orthorhombic MnFePtCo5 (space group No. 47), under uniaxial strain of -1.2% in the [001] direction / DFT-LDA / net magnetization: 1.15 μB/atom
monoclinic TiNbI8 (space group No. 5) / HSE06 hybrid DFT / net magnetization: 0.10 μB/atom
orthorhombic HfMoSi2 (space group No. 25) / r2SCAN meta-GGA / mean density of states in a window of roughly ±0.2 eV centred on EF: 0.422 states/eV per atom / ⟨vF⟩: 5.793 10⁵ m/s
orthorhombic MgPd3 (space group No. 65) / GGA-PBE / formation energy per atom: -0.45 eV/atom